| compound | system | method | shortest bond from adsorbate C to surface Ru [angstrom] |
|---|---|---|---|
| acetone adsorbed on bare Ru(0001) | undissociated, 0.99 molecules/nm² | vdW-DF2 | 2.23 |